Compound  System  Functional  Remark  Result
amorphous HfO2 with 6.7 OH per nm²  SnCl4 adsorbed, 1.19 nm² cell  transition-state theory on rev-vdW-DF2//r²SCAN+rVV10  not checked against measurements; one patch of a glass that a learned potential made  Arrhenius activation energy Ea,des for desorption of the intact molecule, T = 250 °C 1.63 eV; log10 of the first-order rate constant for molecular desorption in s⁻¹ at 150 °C -1.5; log10 of the first-order rate constant for molecular desorption in s⁻¹ at 250 °C 2.2; log10 of the first-order rate constant for molecular desorption in s⁻¹ at 350 °C 4.7; log10 of the first-order rate constant for molecular desorption in s⁻¹ at 450 °C 6.5
amorphous SiO2 with 4.1×10¹⁴ OH/cm²  bis(2,4-dimethylpentadienyl)ruthenium adsorbed on a full inhibitor layer of acetic acid (bound by AcOH + OH* → C2H3O2* + H2O; 3.4 per nm²), less one molecule per cell,, slab cell with a surface area of 1.45 nm²  transition-state theory on ωB97M-V//r²SCAN+rVV10  not checked against measurements; one patch of a glass that a learned potential made; the slab has a lower form; with estimated vibrations  Arrhenius activation energy Ea,des for desorption of the intact molecule, T = 250 °C 0.74 eV; log10 of the first-order rate constant for molecular desorption in s⁻¹ at 150 °C 10.1; log10 of the first-order rate constant for molecular desorption in s⁻¹ at 250 °C 11.8; log10 of the first-order rate constant for molecular desorption in s⁻¹ at 350 °C 12.9
clean (0001) surface of ruthenium  trichloro(cyclopentadienyl)hafnium adsorbed, slab cell with a surface area of 1.01 nm²  transition-state theory on optB88-vdW//r²SCAN+rVV10  not checked against measurements; the adsorbed molecule has a nearly broken bond  Arrhenius activation energy Ea,des for desorption of the intact molecule, T = 250 °C 2.86 eV; log10 of the first-order rate constant for molecular desorption in s⁻¹ at 150 °C -15.3; log10 of the first-order rate constant for molecular desorption in s⁻¹ at 250 °C -8.7; log10 of the first-order rate constant for molecular desorption in s⁻¹ at 350 °C -4.3; log10 of the first-order rate constant for molecular desorption in s⁻¹ at 450 °C -1.2
clean (110) surface of tungsten  isopropoxodimethylaluminium adsorbed on a full inhibitor layer of aniline (bound by aniline → C6H6N* + ½ H2; 2.0 per nm²), slab cell with a surface area of 1.48 nm²  transition-state theory on r²SCAN+rVV10  not checked against measurements; with estimated vibrations  Arrhenius activation energy Ea,des for desorption of the intact molecule, T = 250 °C 1.77 eV; log10(A_des / s⁻¹) for molecular desorption at 250 °C 19.9; log10 of the first-order rate constant for molecular desorption in s⁻¹ at 150 °C -1.2; log10 of the first-order rate constant for molecular desorption in s⁻¹ at 250 °C 2.9; log10 of the first-order rate constant for molecular desorption in s⁻¹ at 350 °C 5.6